DFT results

With self-consistent phonons (a learned potential corrected by r2SCAN+rVV10, on DFT's structure as the potential relaxed it when warm), we obtain for Tl2ReTcS4 (P1) (temperature: 300) a static ω$_{min}$ in the supercell (SCPH, r2SCAN-corrected ML potential, T = 300 K) of -7 cm-1, a SCPH static frequency of the lowest cell-doubling phonon at 300 K with an r2SCAN-corrected MLIP of -7 cm-1, a static ω(Γ) of the lowest optical branch at T = 300 K (SCPH, ML potential corrected to r2SCAN) of 9 cm-1, a static ω of the lowest optical phonon at Γ (if polar, T = 300 K, SCPH, r²SCAN-corrected ML potential) of 9 cm-1, a degree of anharmonicity at 300 K (SCPH, machine-learned potential corrected to r2SCAN+rVV10) of 0.20 and a volume at 300 K from SCPH with an r2SCAN-corrected machine-learned potential of 23.98 Å³/atom.